When a neutral O interstitial in Sr2CrNbO6 (C2/m) (30-atom cell, from the pure elements) is calculated with WC (remark: not the ground state; doubtful: it includes the strain energy of another functional's geometry), the energy of formation is 1.38 eV.